## gaseous ScEt2(NH2), name: amidodiethylscandium
ωB97X-D3(BJ) results
Sc(center)–C(ligand) distance: 2.170 Å
R_Sc–N: 1.999 Å
angle subtended at Sc by two C atoms: 122 deg
C–Sc–N angle: 119 deg